Simulation summary

Compound & Space group & System & Functional & Remark & E_vac − E_F [eV] & measured \\
\hline
MnP-type chromium(III) phosphide(010) & - & 9.1 Å film & PBE & doubtful & 4.50 & - \\
LiCoAs & P4/nmm & (100) surface, 9.4 Å film & r2SCAN+rVV10 & - & 4.31 & - \\
hexagonal tungsten silicide(0001) & - & 6.6 Å film & HSE06 & - & 4.32 & WSi2 (I4/mmm): work function 4.7 eV (approximate mid-value of reported values) \\
B2 CaCd & Pm-3m & (110) surface, 10.7 Å film & RPBE & - & 2.01 & - \\
WMo2Si6 & - & film, in (001) orientation,, about 10 Å thick ({100} on the underlying tetragonal axes) & PBEsol & - & 4.84 & - \\
aluminium monosulfide & - & Ge_Al center in a sheet, 1 in 18 & PBEsol & doubtful & 4.21 & - \\
orthorhombic FeCoB2(100) & No. 31 & 9.0 Å film & PBE & - & 4.98 & - \\
Ti2GeSi3 & P2/c & (001) surface, 8.6 Å film & rev-vdW-DF2 & - & 4.09 & - \\